Q: What does r2SCAN0 give for AgAuAl2S4 in #17?
A: The calculated band gap Eg is 3.30 eV.

Task: estimate the rev-vdW-DF2 result for ordered In0.375Ga0.625Se0.625S0.375 in #156 (+1.5% biaxial strain in the (0001) plane).
Answer: calculated band gap Eg 0.32 eV

Q: What does DD-RSH-CAM give for BaSiP2O8 in #12?
A: The calculated band gap Eg is 9.89 eV.

Task: estimate the r2SCAN meta-GGA result for Hf2V3Rh in #166 (-1% biaxial strain in the (0001) plane).
Answer: calculated band gap Eg 0.00 eV

Task: estimate the HSE06+D3 result for tetragonal CHN in I4mm (at 2 GPa).
Answer: calculated band gap Eg 8.02 eV

Q: What does rev-vdW-DF2 give for HoSCl in Pmmn (remark: doubtful: the run may have ended in a false, metastable or unconverged electronic or spin state)?
A: The calculated band gap Eg is 0.00 eV.

Q: What does HSE06 hybrid DFT give for CaIrGaSn in Cmc21 (at 1 GPa)?
A: The calculated band gap Eg is 0.00 eV.

Q: What does rMS-RPBEl give for TaTi3Al8 in #8?
A: The calculated band gap Eg is 0.00 eV.

Q: What does TASK give for BaYLiS3 in P21/m?
A: The calculated band gap Eg is 3.02 eV.

Q: What does revPBE0 give for C4H9P7 in #11?
A: The calculated band gap Eg is 2.79 eV.

Task: estimate the HSE06 hybrid DFT result for ordered Ta0.5Nb0.5Co2 in #164 (P-3m1 order with 62% unlike pairs).
Answer: calculated band gap Eg 0.00 eV

When unstrained SiO2 (phase not stated) is measured, the band gap is 8.8 eV.
Q: What does HSE06 hybrid DFT give for silicon dioxide in #19 (+1% biaxial strain in the (001) plane, other dimensions held)?
A: The calculated band gap Eg is 7.36 eV.

Q: What does r2SCAN0 give for Ag3AsS3Te in #160?
A: The calculated band gap Eg is 2.18 eV.

Q: What does rVV10 give for Zr3TaSe8 in #10?
A: The calculated band gap Eg is 0.00 eV.

Experiment gives unstrained CdTe (phase not stated) a band gap of 1.5 eV (bulk crystal).
Task: estimate the optB88-vdW result for rocksalt cadmium(II) telluride (+1.5% biaxial strain in the (111) plane, other dimensions held).
Answer: calculated band gap Eg 0.00 eV

Q: What does DFT-LDA give for Hf3Ru4Al in #166?
A: The calculated band gap Eg is 0.00 eV.

Task: estimate the LDA (VWN) result for Li2TiF6 in P42/mnm.
Answer: calculated band gap Eg 4.53 eV

Q: What does evGW0@r2SCAN give for ordered Ta1.5Nb0.5O5 in #1 (+1.5% uniaxial strain along [100])?
A: The calculated band gap Eg is 4.70 eV.

Q: What does Hartree-Fock give for SrZnBiF in #129 (+1% biaxial strain in the (001) plane)?
A: The calculated band gap Eg is 5.26 eV.

Q: What does optB86b-vdW give for USn in #194?
A: The calculated band gap Eg is 0.00 eV.

Q: What does HSE06 hybrid DFT give for ordered Sr0.5Ca0.5Mg2O3 in #12 (+1.5% biaxial strain in the (001) plane, other dimensions held)?
A: The calculated band gap Eg is 4.81 eV.

Task: estimate the AM05+SOC result for BaLi4P2 in #166.
Answer: calculated band gap Eg 0.65 eV

Task: estimate the DFT (PBEsol) result for Co2NiGa in #123.
Answer: calculated band gap Eg 0.00 eV

Task: estimate the PBEsol+DMFT result for Mn6Si3Ge in R3m (at 12 GPa).
Answer: calculated band gap Eg 0.00 eV